According to r²SCAN+rVV10, the reaction Si2H5* → SiH* + SiH4(g) (elimination from an adsorbed fragment; the group's SiH3 leaves with one of its own H atoms) at the two atoms of one dimer (Ge-Si2H5 and Ge-H) on otherwise hydrogen-terminated Ge(001) 2x1 surface (surface cell area 2.56 nm²) (remark: not checked against measurements) has a ΔE to the non-interacting products (reaction energy) of 1.99 eV, a reaction energy with products still adsorbed of 1.75 eV and an energy of desorption of the gaseous product of 0.24 eV.